[ωB97M-V/SMD//B3LYP-D4] Ga(OH)2(H2O)–PH2 + H2O (aqueous Ga–P cleavage, GaP cluster model), no further explicit waters, etchant at 1 mol/L, hydrolysis (remark: this method missed its lab check; the metal has fewer neighbors than in many solids, so may react far more easily than its film; the metal may hold too few waters; ωB97M-V's barriers on metals are below measured ones): Gibbs energy of activation at 25 °C taken as the largest increase from the reactants or any preceding minimum = 87.4 kJ/mol, base-10 logarithm of the per-bond Eyring rate (s⁻¹) in neat water at 25 °C = -2.5
[r2SCAN+rVV10//rev-vdW-DF2] *SiF2 → *SiF + *F on the Ni/Si-terminated NiSi(111) facet (remark: not checked against measurements): ΔrE for separately adsorbed species = -0.83 eV
[PBEsol ΔSCF on r2SCAN+rVV10 geometries] HfO2 (amorphous, 6.7 surface OH per nm²), Cl atom (bonded to Ti; accepting 3 H bonds from O; one of 3 alike) of intact adsorbed TiCl4, coverage 0.84 per nm² (remark: its lab check passed, but had no case like this; one small patch, and a learned potential made the glass; a bond of the surface opens): chlorine 2p3/2 ionisation energy referred to the adsorbate-free surface's vacuum level after calibration against a single measured line = 202.89 eV
[r2SCAN+rVV10] β-Si3N4(0001) terminated with 6.0 Cl/nm² and 6.0 NH/nm², reaction Cl* + SiMe3(NMe2) → NMe2* + SiMe3Cl (SiMe3(NMe2) = (dimethylamino)trimethylsilane), 1.50 nm² cell (remark: the saddle covers only part of the step): Bader charge on the reacting Cl atom in the transition state = -0.73 e, Bader charge on the reacting N atom in the transition state = -1.37 e
[ωB97M-V//ωB97X-D3(BJ)] formation of Mo(SiH2ClO)ClF4 from MoOF4 and SiH2Cl2 via gas-phase addition (remark: not checked against measurements): enthalpic barrier at 298 K from infinitely separated reactants along the singlet reaction path = 117.2 kJ/mol
[HSE06 on r2SCAN geometries] amorphous InGaZnO4 of low density (5.24 g/cm³), H atom (neighbours Zn at 1.54 Å (which has 3 O), In at 2.31 Å (6 O); nearest O at 2.47 and 2.55 Å) at an O vacancy holding one H (charge 0; as H on metal; the missing O was bonded to 2 In and 1 Zn; nearest metals In at 1.8 Å, In at 1.9 Å, Zn at 2.2 Å, Zn at 2.5 Å and In at 3.5 Å) (remark: a learned potential made the glass; this form is never the stable one in HSE06): integrated s spin density within the atom's PAW sphere = 0.002 electrons
[RPBE//rev-vdW-DF2] loss of one I atom from adsorbed SiI3CH3 to the surface, forming SiI2CH3* and I*, on Si-terminated WSi2(112) in the tetragonal phase (remark: not checked against measurements): ΔrE for separately adsorbed species = -1.57 eV
[ωB97X-D3(BJ)] gaseous MoO2⁻, quartet, anion of: molybdenum dioxide: Hirshfeld charge on Mo = 0.14 e, charge on each oxygen atom by Hirshfeld partitioning = -0.57 e, Hirshfeld spin population on the Mo atom = 2.92, Hirshfeld ρs per O atom = 0.04
[HSE06 on r2SCAN geometries] gallium zinc oxide (amorphous, 1 Ga per 2 Zn), Zn atom (bonded to 5 O; 2.93 Å from the defect) at interstitial H (charge +1; as a hydroxyl; nearest metals Ga at 2.4 Å, Zn at 2.4 Å, Zn at 2.4 Å, Zn at 2.7 Å and Zn at 2.9 Å) (remark: such values missed their lab check; a learned potential made the glass; includes a lasting rearrangement of the glass): ⁶⁷Zn quadrupole coupling C_Q (eQV_zz/h) = -30.2 MHz
[harmonic transition-state theory on optB88-vdW//rev-vdW-DF2] H-transfer step from adsorbed CH3CH2CH2CH2 to the Rh(211) surface, CH3CH2CH2CH2* → CH3CH2CH2CH* + H* (remark: the same calculation in rev-vdW-DF2 missed its lab check on barriers): log10 of the forward rate constant in s⁻¹ at 200 °C = 10.4, log10 of the forward rate constant in s⁻¹ at 300 °C = 10.9, log10 of the forward rate constant in s⁻¹ at 400 °C = 11.3, log10 of the reverse reaction rate per site in s⁻¹ at unit coverages and 300 °C = 8.3
[RPBE on rescaled rev-vdW-DF2 geometries] substitutional Sn on the Si site 3.1 Å below the Ni-terminated δ-Ni2Si(100) surface, axes b < a < c (remark: the same calculation in rev-vdW-DF2 missed its lab check on pure metals): impurity segregation energy, E(this site) − E(same site type 3.5 Å deep) = 0.03 eV
[r2SCAN+rVV10] one Bi atom on a perfect GaSe monolayer without a substrate, at the transition state for passing through: distance from the sheet's mid-plane = 0.13 Å, Bader charge of Bi = 0.17 e, Hirshfeld spin population of Bi, N↑ − N↓ = 0.28 Bohr magnetons, net magnetic moment (spin) = 1 Bohr magnetons, shortest Bi–Ga distance d_min = 2.73 Å, shortest Bi–Se distance d_min = 2.80 Å
[r2SCAN] diamond cubic Si in Fd-3m, No. 227, defect pair of a substitutional gallium dopant and interstitial carbon, charge -1 (remark: such values missed their lab check; one k-point can split like atoms by about 0.3 eV; the frozen core may make Si's shifts 10 to 20% too large): initial-state Si 2p core-level binding energy shift relative to the pristine crystal, averaged over 2 atoms at 4.0 Å from the defect center (lower value of 2 inequivalent site types at that distance) = -0.41 eV, initial-state ΔEB(Si 2p) w.r.t. perfect crystal (one atom at r = 4.0 Å from defect center, higher-valued of 2 site types at this r) = -0.29 eV, average change in silicon 2p binding energy from its perfect-crystal value for 2 atoms 4.4 Å from the defect center (initial-state approximation) = -0.28 eV, average change in silicon 2p binding energy from its perfect-crystal value for 2 atoms 4.8 Å from the defect center (initial-state approximation) = -0.46 eV
[HSE06 on r2SCAN geometries] Si (Fd-3m) with In on 1.56% of the Si sites (7.7×10²⁰ cm⁻³), periodic array of neutral dopants, at the undoped r2SCAN lattice, no spin-orbit coupling (remark: this method missed its lab check): calculated doped-minus-undoped band gap difference using the host-like band edges = -0.176 eV
[ωB97M-V without VV10//ωB97X-D3(BJ)] gaseous AlMe2(NSi2H6), name: (disilylamido)dimethylaluminium: net dipole moment = 1.31 D
[rev-vdW-DF2] Ir(hfac)(CO)2 adsorbed on Ir(211), hfac: hexafluoroacetylacetonate (remark: some starts fell apart, so it may be short-lived): change in zero-point vibrational energy (ZPVE) upon adsorption = -0.12 eV, net charge of the adsorbed species by Bader analysis = -0.89 e, work-function difference between the surface with and without the adsorbate, one adsorbate per 1.82 nm² = 0.39 eV, highest-frequency harmonic mode of the adsorbate = 3088 cm-1
[r2SCAN+rVV10] (101) surface of α-cristobalite SiO2 with 4.9 OCH3 groups per nm², band of the O-C stretch of CH3 bonded to O (mixed with the Si-O stretch of O bonded to C and Si; skeletal bend at Si bonded to four O; 8 modes per cell), 1.6 nm² cell (remark: such values missed their lab check in r2SCAN+rVV10): intensity-weighted centroid of the harmonic frequencies = 1136 cm-1, harmonic frequency with H replaced by D = 1158 cm-1
[HSE06 (partly with r2SCAN force constants) + T-matrix and Boltzmann transport] cubic diamond (C), substitutional tungsten dopant, neutral, 2 unpaired electrons, 1e20 defects/cm³ (remark: the same calculation in r2SCAN missed its lab check; leaves out scattering by the defect's spin or reorientation; from a small supercell, whose images affect the defect strongly): mode-averaged phonon scattering rate at 4 THz due solely to defect-induced mass disorder = 24 ns⁻¹, mode-averaged phonon scattering rate at 6 THz due solely to defect-induced mass disorder = 1300 ns⁻¹, mode-averaged phonon scattering rate at 8 THz due solely to defect-induced mass disorder = 270 ns⁻¹, mode-averaged phonon scattering rate at 12 THz due solely to defect-induced mass disorder = 78 ns⁻¹, mode-averaged phonon scattering rate at 16 THz due solely to defect-induced mass disorder = 55 ns⁻¹, mode-averaged phonon scattering rate at 24 THz due solely to defect-induced mass disorder = 75 ns⁻¹
[scalar-relativistic r2SCAN] isolated neutral I–Os diatomic system, lowest electronic state found, relative to the separate atoms (remark: not checked against measurements): interaction energy ΔE_int at 0.9 Å = 504.3 eV, interaction energy ΔE_int at 1 Å = 320.8 eV, interaction energy ΔE_int at 1.1 Å = 206.7 eV
[LDA] Pca21-phase HfO2 doped with 6.25% Gd and 6.25% Sc (cation-site basis) and containing 3.12% compensating O vacancies (O-site basis), stress-free, one quasi-random Hf28Gd2Sc2O62 cell (remark: not checked against measurements): lattice constant a = 5.186 Å, lattice parameter b = 4.994 Å, c-axis lattice parameter = 5.043 Å
[dielectric-dependent range-separated hybrid r2SCAN] free-standing GaS monolayer with Ge at the Ga site: ground-state charge for electron chemical potential at midgap = 1 e, maximum stable charge state = 1 e, smallest stable q (signed) = -1 e
[scalar-relativistic LDA] isolated neutral Be–Ti diatomic system, lowest electronic state found, classical scattering by the repulsive part of the potential, by centre-of-mass energy (remark: not checked against measurements): transport cross-section σtr at E = 100 eV = 1.73 Å², transport cross-section σtr at E = 300 eV = 0.890 Å², transport cross-section σtr at E = 1000 eV = 0.357 Å², transport cross-section σtr at E = 3000 eV = 0.135 Å²
[RPBE ΔSCF on r2SCAN+rVV10 geometries] bare NiAl(110), Cl atom (bonded to Al and 2 Ni of the surface) of reacted PCl3 (split into P (on Al and Ni) and 3 × Cl (on Al and Ni)), coverage 1.08 per nm² (remark: not checked against measurements; other products may be lower): Cl 2p3/2 core-electron binding energy shift (ΔCEBE) relative to Cl bound to P in an isolated PCl3 molecule once the adsorbate-free substrate's work function is added = -2.71 eV
[PBE0-D3(BJ)//ωB97X-D3(BJ)] gas-phase dissociative electron attachment e⁻ + AlH2(tBu) → AlH(tBu)⁻ + H (remark: not checked against measurements): 0 K thermochemical limit for the reaction = 2.33 eV
[scalar-relativistic MP2] isolated neutral Na–Cu diatomic system, lowest electronic state found, relative to the separate atoms (remark: not checked against measurements): interaction energy ΔE_int at 0.45 Å = 856.0 eV, interaction energy ΔE_int at 0.5 Å = 627.2 eV, interaction energy ΔE_int at 0.6 Å = 359.2 eV, interaction energy ΔE_int at 0.7 Å = 219.0 eV, interaction energy ΔE_int at 0.8 Å = 135.9 eV, interaction energy ΔE_int at 0.9 Å = 82.35 eV
[optB88-vdW//rev-vdW-DF2] loss of one Br atom from adsorbed SiBr4 to the surface, forming SiBr3* and Br*, on Si-terminated MoSi2(112) in the tetragonal phase (remark: not checked against measurements): ΔrE for separately adsorbed species = -1.63 eV
[r2SCAN] a-InGaZnO (In:Ga:Zn = 2:1:1), O atom (bonded to 1 In, 2 Ga and 1 Zn at 1.88 to 2.28 Å), defect-free, quenched sample 3 (remark: such values missed their lab check; a learned potential made the glass): ¹⁷O C_Q = 2.79 MHz, quadrupolar asymmetry parameter ηQ = 0.42
[r2SCAN] Ru in P63/mmc, No. 194, fluorine diffusing interstitially, at the highest saddle for diffusion in three dimensions, F next to 3 Ru (remark: rough, from a coarse k-mesh): Ω_rel = 13.8 Å3
[ωB97M-V//ωB97X-D3(BJ)] gas-phase ion-pair formation e⁻ + WOCl4(NCMe) → WOCl3(NCMe)⁺ + Cl⁻ + e⁻, NCMe: acetonitrile (remark: not checked against measurements): 0 K thermochemical limit for the reaction = 6.45 eV
[transition-state theory on RPBE//r2SCAN+rVV10] H-covered Si(001)-(2×1) with unrebonded SB step edges, apart from the reacting sites, reaction CH3* + H* → CH4(g) (recombinative desorption) at two neighbouring atoms of a step's edge (Ge-CH3 and Ge-H), 4.73 nm² cell (remark: r2SCAN+rVV10 missed its lab check on barriers; a spin crossing wasn't calculated; a state with two lone dangling bonds may have a lower, spin-polarized form): common logarithm of the reaction rate constant over the barrier (s⁻¹) at T = 400 °C = -4.0, common logarithm of the reaction rate constant over the barrier (s⁻¹) at T = 600 °C = -0.1, common logarithm of the reaction rate constant over the barrier (s⁻¹) at T = 800 °C = 2.4, common logarithm of the reaction rate constant over the barrier (s⁻¹) at T = 1000 °C = 4.0
[a collision-limit estimate on PBE0-D3(BJ) with Lindemann falloff] gas-phase reaction cyclo[C(O)CH2CHCHCHCHCHCH] → cyclo[C(O)CHCHCHCHCHCHCH] + H (remark: not checked against measurements; a species has a lower, rearranged form): log₁₀ kub (s⁻¹), upper bound at T = 300 °C and p(N2) = 100 Pa = -14.7
[r2SCAN] diamond-cubic Ge in Fd-3m, No. 227, defect pair of a substitutional nitrogen dopant and interstitial fluorine, at the measured lattice, charge 0 (remark: such values missed their lab check; one k-point can split like atoms by about 0.3 eV): Ge 2p initial-state CLS (binding-energy scale, perfect-crystal reference) of one atom at a distance of 2.0 Å from the defect centre = 0.46 eV, Ge 2p initial-state CLS (binding-energy scale, perfect-crystal reference) of one atom at a distance of 2.2 Å from the defect centre = 0.40 eV, Ge 2p initial-state CLS (binding-energy scale, perfect-crystal reference) of one atom at a distance of 2.3 Å from the defect centre = 0.37 eV, Ge 2p initial-state CLS (binding-energy scale, perfect-crystal reference) of one atom at a distance of 3.0 Å from the defect centre = 0.17 eV, Ge 2p initial-state CLS (binding-energy scale, perfect-crystal reference) of one atom at a distance of 3.6 Å from the defect centre = 0.11 eV, Ge 2p initial-state CLS (binding-energy scale, perfect-crystal reference) of one atom at a distance of 3.7 Å from the defect centre = 0.13 eV